Calculated properties

We ran r2SCAN+rVV10 on tetrakis(dimethylamido)hafnium adsorbed on amorphous SiO2 with a methylated surface, used as a model of SiOCH, having 2.8 Si-CH3 and 1.4 OH per square nanometer (1.45 nm² periodic slab model) (remark: not checked against measurements; one patch of a glass that a learned potential made; the slab may have a lower form) and found that its molecular ΔE_ads (negative for binding) is -1.24 eV.